DFT results

tetragonal copper tungsten selenide (Cu₂WSe₄) in P-42m / r2SCAN+rVV10 / electric field gradient V_zz at Cu: 1.70 ×10²¹ V/m² / asymmetry parameter η of the Cu EFG tensor: 0.82 / magnitude of the Cu quadrupole coupling constant: 9.07 MHz / highest zero-field quadrupole resonance frequency of the Cu nuclei: 5.02 MHz / electric field gradient V_zz at W: 3.60 ×10²¹ V/m² / asymmetry parameter η of the W EFG tensor: 0.00